With HSE06 hybrid DFT, we obtain for an Ag atom occupying a Zr lattice site (AgZr) in monoclinic zirconium oxide [#14] (charge -2, spin 1/2, about C1 symmetry, nucleus: Ag with 4 O at 2.07 to 2.21 Å, part of the defect and with the most spin) (remark: transition-metal guests' couplings missed their lab check; the orbital term is left out, and may be large) a ¹⁰⁷Ag HFC tensor eigenvalue with the smallest absolute value of 77.2 MHz, a ¹⁰⁷Ag HFC tensor eigenvalue with the second-largest absolute value of 98.0 MHz, a largest-magnitude principal value of the ¹⁰⁷Ag hyperfine tensor of 194 MHz and a core-polarisation contribution to the isotropic ¹⁰⁷Ag hyperfine constant of 21.5 MHz.